First-principles data

## transition state of the gas-phase abstraction Al(CH3CH(CH3)O)(CH3)2 + CH3 → Al(CH3CH(CH2)O)(CH3)2 + CH4, S = 1/2 pathway
ωB97X-D3(BJ) results
breaking C–H bond length: 1.32 Å
Mayer bond order for the C-H bond being cleaved: 0.54
length of the forming C–H bond: 1.38 Å
Mayer bond order (MBO) of the C–H bond being formed: 0.52

## gas-phase abstraction reaction of H atoms with Al(CH₃)₃ to give Al(CH₂)(CH₃)₂ and H₂
ωB97X-D3(BJ) results
d(C-H) for the reacting bond of reactant 1: 1.10 Å
C-H Mayer BO (reacting bond, reactant 1): 0.94
Hirshfeld charge q_Al in reactant 1: 0.59 e
Hirshfeld partial charge on C at the reaction center of the first reactant: -0.32 e